DFT results

Calculations on the Al_Cu-N_i pair in Cu in Fm-3m (supercell of 108 sites, pair distance 3.23 Å, 3 shared host neighbours, N with 6 neighbouring Cu) with r²SCAN yield a shortest N-Cu distance of 1.90 Å.